First-principles data

amorphous ternary oxide containing gallium and zinc in a mole ratio of 1 to 1, Zn atom (bonded to 4 O; 2.24 Å from the defect) at an O vacancy (charge +2; the missing O was bonded to 1 Ga and 3 Zn; nearest metals Ga at 2.1 Å, Zn at 2.2 Å, Zn at 2.2 Å, Zn at 2.2 Å and Ga at 3.0 Å) by HSE06 on r2SCAN geometries (remark: such values missed their lab check; a learned potential made the glass; includes a lasting rearrangement of the glass) -> ⁶⁷Zn NQCC (C_Q) -18.7 MHz
amorphous In-Ga-Zn oxide (In:Ga:Zn = 4:1:1), Zn atom (bonded to 4 O; 2.44 Å from the defect) at an O vacancy (charge +2; the missing O was bonded to 1 In, 1 Ga and 2 Zn; nearest metals In at 2.3 Å, Zn at 2.4 Å, Zn at 2.5 Å, Ga at 3.1 Å and Zn at 3.2 Å) by r2SCAN meta-GGA (remark: such values missed their lab check; a learned potential made the glass; includes a lasting rearrangement of the glass) -> ⁶⁷Zn NQCC (C_Q) -29.8 MHz, quadrupolar asymmetry 0.79